Computed values

- amorphous Ga-Zn oxide (Ga:Zn = 5:1), O atom (bonded to 3 Ga; 3.69 Å from the defect) at interstitial H (charge -1; as a hydroxyl; nearest metals Ga at 2.5 Å, Zn at 2.5 Å, Ga at 2.6 Å, Ga at 2.7 Å and Ga at 2.9 Å): LAK on r²SCAN geometries (remark: such values missed their lab check; a learned potential made the glass; metals trap two of the electrons) oxygen-17 quadrupolar coupling C_Q 5.27 MHz
- a-InGaZnO (In:Ga:Zn = 1:4:1), O atom (bonded to 1 In and 2 Ga; 2.83 Å from the defect) at an O vacancy holding one H (charge -1; as H on metal; the missing O was bonded to 1 In, 1 Ga and 2 Zn; nearest metals Zn at 1.9 Å, Zn at 2.0 Å, Ga at 2.2 Å, In at 2.2 Å and Ga at 3.4 Å): HSE06 on r²SCAN geometries (remark: such values missed their lab check; a learned potential made the glass; metals trap two of the electrons, and in HSE06 such forms are almost never as stable as charge +1; includes a lasting rearrangement of the glass) oxygen-17 quadrupolar coupling C_Q 5.74 MHz
- amorphous Ga-Zn oxide (Ga:Zn = 1:2), O atom (neighbours Zn at 1.94 Å (which has 3 O), Ga at 1.95 Å (4 O), Zn at 2.02 Å (4 O), Zn at 2.14 Å (5 O); 3.47 Å from the defect) at an O vacancy (charge +2; the missing O was bonded to 1 Ga and 3 Zn; nearest metals Zn at 2.3 Å, Zn at 2.4 Å, Zn at 2.7 Å, Ga at 3.0 Å and Ga at 3.5 Å): LAK on r²SCAN geometries (remark: such values missed their lab check; a learned potential made the glass) oxygen-17 quadrupolar coupling C_Q 3.19 MHz, electric-field-gradient (EFG) asymmetry η 0.24
- amorphous indium-zinc oxide (5:1 In:Zn), O atom (bonded to 3 In and 1 Zn at 1.89 to 2.23 Å), pristine structure from quench run 5: LAK on r²SCAN geometries (remark: such values missed their lab check; a learned potential made the glass) oxygen-17 quadrupolar coupling C_Q -1.84 MHz
- amorphous indium-zinc oxide (1:1 In:Zn), O atom (bonded to 1 In and 3 Zn; 3.33 Å from the defect) at interstitial H (charge -1; as a hydroxyl; nearest metals Zn at 2.4 Å, Zn at 2.5 Å, Zn at 2.6 Å, Zn at 2.8 Å and In at 3.3 Å): DFT (r2SCAN) (remark: such values missed their lab check; a learned potential made the glass; it may ionize in a larger cell; metals trap two of the electrons, and in HSE06 such forms are almost never as stable as charge +1) oxygen-17 quadrupolar coupling C_Q 3.06 MHz, electric-field-gradient (EFG) asymmetry η 0.59
- amorphous indium-zinc oxide (2:1 In:Zn), O atom (of a hydroxyl; neighbours In at 2.19 Å (which has 5 O), In at 2.28 Å (6 O), In at 2.32 Å (5 O); H at 0.978 Å; 0.98 Å from the defect) at interstitial H (charge -1; as a hydroxyl; nearest metals In at 2.4 Å, In at 2.7 Å, In at 2.7 Å, In at 3.3 Å and In at 3.4 Å): LAK on r²SCAN geometries (remark: such values missed their lab check; a learned potential made the glass; it may ionize in a larger cell; metals trap two of the electrons, and in HSE06 such forms are almost never as stable as charge +1) oxygen-17 quadrupolar coupling C_Q -5.94 MHz, electric-field-gradient (EFG) asymmetry η 0.46
- a-InGaZnO (In:Ga:Zn = 1:2:1), O atom (bonded to 3 In and 1 Ga at 1.86 to 2.29 Å), pristine structure from quench run 8: r²SCAN with semicore states (remark: such values missed their lab check; a learned potential made the glass) oxygen-17 quadrupolar coupling C_Q 1.70 MHz
- amorphous In-Ga-Zn oxide (In:Ga:Zn = 3:2:1), O atom (bonded to 4 In; 3.24 Å from the defect) at an O vacancy holding one H (charge -1; as H on metal; the missing O was bonded to 3 In; nearest metals In at 1.9 Å, In at 2.0 Å, In at 2.4 Å, In at 3.0 Å and Ga at 3.5 Å): HSE06 on r²SCAN geometries (remark: such values missed their lab check; a learned potential made the glass; metals trap two of the electrons, and in HSE06 such forms are almost never as stable as charge +1) oxygen-17 quadrupolar coupling C_Q 1.84 MHz
- amorphous gallium-zinc oxide (1:1 Ga:Zn), O atom (bonded to 1 Ga and 2 Zn at 1.83 to 1.98 Å), pristine structure from quench run 3: LAK on r²SCAN geometries (remark: such values missed their lab check; a learned potential made the glass) oxygen-17 quadrupolar coupling C_Q 3.04 MHz
- amorphous In-Ga oxide (In:Ga = 1:5), O atom (neighbours Ga at 1.80 Å (which has 4 O), Ga at 1.82 Å (3 O); 2.64 Å from the defect) at an O vacancy (charge 0; the missing O was bonded to 1 In and 2 Ga; nearest metals Ga at 1.3 Å, Ga at 1.8 Å, In at 2.4 Å, Ga at 3.3 Å and Ga at 3.6 Å): LAK on r²SCAN geometries (remark: such values missed their lab check; a learned potential made the glass; the sign means little, as η is near 1) oxygen-17 quadrupolar coupling C_Q 3.83 MHz, electric-field-gradient (EFG) asymmetry η 0.90
- amorphous In-Ga-Zn oxide (In:Ga:Zn = 2:1:3), O atom (bonded to 1 In, 1 Ga and 1 Zn; to 2 In and 2 Zn without the defect; 2.69 Å from the defect) at an O vacancy (charge +2; the missing O was bonded to 1 Ga and 2 Zn; nearest metals Zn at 2.0 Å, Ga at 2.4 Å, Zn at 2.7 Å, Zn at 2.8 Å and Ga at 3.3 Å): DFT (r2SCAN) (remark: such values missed their lab check; a learned potential made the glass; includes a lasting rearrangement of the glass) oxygen-17 quadrupolar coupling C_Q 4.37 MHz, electric-field-gradient (EFG) asymmetry η 0.23
- a-InGaZnO (In:Ga:Zn = 1:3:6), O atom (bonded to 2 Ga and 1 Zn; 3.79 Å from the defect) at interstitial H (charge -1; as H on metal; nearest metals Zn at 1.7 Å, Ga at 1.9 Å, Zn at 2.1 Å, Ga at 2.4 Å and Zn at 2.9 Å): HSE06 on r²SCAN geometries (remark: such values missed their lab check; a learned potential made the glass; usually not the lowest form at this charge) oxygen-17 quadrupolar coupling C_Q 4.86 MHz
- amorphous-phase In2O3, O atom (bonded to 4 In at 2.12 to 2.35 Å), pristine structure from quench run 7: LAK on r²SCAN geometries (remark: such values missed their lab check; a learned potential made the glass) oxygen-17 quadrupolar coupling C_Q 1.04 MHz
- amorphous Ga-Zn oxide (Ga:Zn = 2:1), O atom (bonded to 2 Ga and 2 Zn; 3.85 Å from the defect) at an O vacancy holding two H (charge +2; as one H on metal and a hydroxyl; the missing O was bonded to 2 Ga and 1 Zn; nearest metals Ga at 1.7 Å, Zn at 2.0 Å, Ga at 2.5 Å, Zn at 2.9 Å and Ga at 3.1 Å): HSE06 on r²SCAN geometries (remark: such values missed their lab check; a learned potential made the glass; includes a lasting rearrangement of the glass) oxygen-17 quadrupolar coupling C_Q 2.89 MHz
- InGaZnO4 quenched into the amorphous state at 270 K ps⁻¹, O atom (bonded to 2 In and 1 Ga; 2.35 Å from the defect) at interstitial H (charge +1; as a hydroxyl; nearest metals Ga at 2.4 Å, Zn at 2.5 Å, Ga at 3.2 Å, Ga at 3.3 Å and In at 3.4 Å): LAK on r²SCAN geometries (remark: such values missed their lab check; a learned potential made the glass) oxygen-17 quadrupolar coupling C_Q 4.30 MHz
- amorphous indium-zinc oxide (1:5 In:Zn), O atom (bonded to 4 Zn; 3.17 Å from the defect) at an O vacancy (charge 0; the missing O was bonded to 4 Zn; nearest metals Zn at 1.7 Å, Zn at 1.7 Å, Zn at 1.8 Å, Zn at 2.4 Å and Zn at 3.2 Å): LAK on r²SCAN geometries (remark: such values missed their lab check; a learned potential made the glass) oxygen-17 quadrupolar coupling C_Q 2.61 MHz
- amorphous indium-gallium oxide (1:2 In:Ga), O atom (bonded to 2 In and 2 Ga at 1.93 to 2.21 Å), pristine structure from quench run 8: r²SCAN with semicore states (remark: such values missed their lab check; a learned potential made the glass) oxygen-17 quadrupolar coupling C_Q 1.28 MHz
- a-InGaZnO (In:Ga:Zn = 5:1:3), O atom (bonded to 4 In at 2.09 to 2.29 Å) (the lower in coupling of 2 such), pristine structure from quench run 6: r²SCAN with semicore states (remark: such values missed their lab check; a learned potential made the glass) oxygen-17 quadrupolar coupling C_Q 1.54 MHz
- amorphous In-Ga-Zn oxide (In:Ga:Zn = 2:3:1), O atom (bonded to 2 In and 1 Ga; 3.70 Å from the defect) at an O vacancy holding one H (charge +1; as H on metal; the missing O was bonded to 2 In and 2 Ga; nearest metals Ga at 1.9 Å, Ga at 2.4 Å, In at 2.4 Å, In at 2.8 Å and In at 3.4 Å): HSE06 on r²SCAN geometries (remark: such values missed their lab check; a learned potential made the glass) oxygen-17 quadrupolar coupling C_Q 6.77 MHz
- amorphous indium-gallium oxide (1:1 In:Ga), O atom (bonded to 2 In and 1 Ga; to 3 In and 1 Ga without the defect; 3.72 Å from the defect) at an O vacancy (charge +2; the missing O was bonded to 3 In and 1 Ga; nearest metals In at 2.0 Å, In at 2.1 Å, Ga at 2.3 Å, In at 2.5 Å and Ga at 3.3 Å): LAK on r²SCAN geometries (remark: such values missed their lab check; a learned potential made the glass) oxygen-17 quadrupolar coupling C_Q 5.43 MHz
- amorphous In-Ga-Zn oxide (In:Ga:Zn = 4:1:1), O atom (bonded to 2 In, 1 Ga and 1 Zn; 2.99 Å from the defect) at an O vacancy holding one H (charge -1; as H on metal; the missing O was bonded to 1 In and 2 Ga; nearest metals Ga at 1.6 Å, In at 1.7 Å, Ga at 2.1 Å, In at 3.5 Å and In at 3.6 Å): LAK on r²SCAN geometries (remark: such values missed their lab check; a learned potential made the glass; it may ionize in a larger cell; metals trap two of the electrons, and in HSE06 such forms are almost never as stable as charge +1) oxygen-17 quadrupolar coupling C_Q 2.48 MHz
- amorphous-phase Ga2O3, O atom (bonded to 3 Ga; 2.70 Å from the defect) at an O vacancy (charge 0; the missing O was bonded to 3 Ga; nearest metals Ga at 1.6 Å, Ga at 1.7 Å, Ga at 1.8 Å, Ga at 3.2 Å and Ga at 3.4 Å): LAK on r²SCAN geometries (remark: such values missed their lab check; a learned potential made the glass) oxygen-17 quadrupolar coupling C_Q 5.78 MHz
- amorphous gallium-zinc oxide (1:5 Ga:Zn), O atom (bonded to 4 Zn; 3.21 Å from the defect) at an O vacancy (charge 0; the missing O was bonded to 4 Zn; nearest metals Zn at 1.3 Å, Zn at 1.7 Å, Zn at 1.8 Å, Zn at 2.9 Å and Zn at 3.5 Å): HSE06 on r²SCAN geometries (remark: such values missed their lab check; a learned potential made the glass) oxygen-17 quadrupolar coupling C_Q 0.77 MHz
- amorphous In-Ga-Zn oxide (In:Ga:Zn = 3:1:1), O atom (bonded to 2 In and 1 Ga; 2.83 Å from the defect) at interstitial H (charge +1; as a hydroxyl; nearest metals In at 2.6 Å, In at 2.6 Å, In at 2.6 Å, Ga at 2.7 Å and In at 2.8 Å): DFT (r2SCAN) (remark: such values missed their lab check; a learned potential made the glass; includes a lasting rearrangement of the glass) oxygen-17 quadrupolar coupling C_Q 5.90 MHz, electric-field-gradient (EFG) asymmetry η 0.26
- amorphous indium-gallium oxide (3:1 In:Ga), O atom (bonded to 2 In and 1 Ga; 2.82 Å from the defect) at interstitial H (charge -1; as H on metal; nearest metals Ga at 1.6 Å, In at 2.3 Å, In at 3.0 Å, Ga at 3.4 Å and In at 3.5 Å): DFT (r2SCAN) (remark: such values missed their lab check; a learned potential made the glass; usually not the lowest form at this charge; includes a lasting rearrangement of the glass) oxygen-17 quadrupolar coupling C_Q 5.15 MHz, electric-field-gradient (EFG) asymmetry η 0.50
- amorphous In-Ga-Zn oxide (In:Ga:Zn = 10:1:1), O atom (bonded to 2 In and 1 Zn at 1.86 to 2.13 Å), defect-free, quenched sample 7: LAK on r²SCAN geometries (remark: such values missed their lab check; a learned potential made the glass) oxygen-17 quadrupolar coupling C_Q 3.10 MHz
- amorphous In-Ga oxide (In:Ga = 2:1), O atom (bonded to 3 In and 1 Ga at 1.92 to 2.40 Å), defect-free, quenched sample 6: r²SCAN with semicore states (remark: such values missed their lab check; a learned potential made the glass) oxygen-17 quadrupolar coupling C_Q 2.12 MHz
- a-InGaZnO (In:Ga:Zn = 1:1:4), O atom (bonded to 1 Ga and 2 Zn; 2.95 Å from the defect) at an O vacancy holding one H (charge +1; as H on metal; the missing O was bonded to 2 Ga and 2 Zn; nearest metals Ga at 1.8 Å, Ga at 1.9 Å, Zn at 2.5 Å, Zn at 2.7 Å and Zn at 3.3 Å): HSE06 on r²SCAN geometries (remark: such values missed their lab check; a learned potential made the glass; includes a lasting rearrangement of the glass; the sign means little, as η is near 1) oxygen-17 quadrupolar coupling C_Q -4.11 MHz